According to DFT (r2SCAN), rhombohedral In1 Sb1 Se3 (space group R3m) (external pressure of 8 GPa) has an electronic density of states near the Fermi level (within about 0.2 eV) of 0.337 states/eV per atom.
According to optB88-vdW, orthorhombic Al1 Ga1 N4 Sc2 (space group Pmm2) (remark: doubtful: it includes the strain energy of another functional's geometry) has a formation energy from the elements of -1.44 eV per atom.